Calculated properties

When the reaction [C2H3O2]* + Hf(NEtMe)4 → NEtMe* + [C2H3O2]Hf(NEtMe)3* (Hf(NEtMe)4 = tetrakis(ethylmethylamido)hafnium) at a full inhibitor layer of acetic acid (bound by AcOH → C2H3O2* + ½ H2; 6.7 per nm²), less one molecule per cell, on bare Cu(111) surface (1.48 nm² supercell) is calculated with r2SCAN+rVV10 (remark: an unconfirmed saddle), the Bader charge of the reacting Cu atom at the transition state is 0.30 e, the Bader charge of the reacting O atom at the transition state is -1.29 e, the Bader charge of the reacting Hf atom at the transition state is 2.49 e and the Bader charge of the reacting N atom at the transition state is -1.17 e.